DFT results

| compound | symmetry | system | functional | remark | E_HOMO − E_VBM(bulk), with bulk E_g = 1.5 eV [eV] | LUMO energy above the bulk valence-band edge, with a bulk bandgap of 1.5 eV [eV] |
|---|---|---|---|---|---|---|
| In1 P1 | F-43m | perfect dislocation of pure screw character, Burgers vector 1/2⟨110⟩, line along ⟨110⟩, core structure: shuffle set, in the middle of a six-membered ring, dipole array with cores 20 Å apart | dielectric-dependent r2SCAN hybrid on r2SCAN geometries | the same calculation in HSE06 missed its lab check | 0.16 | 1.28 |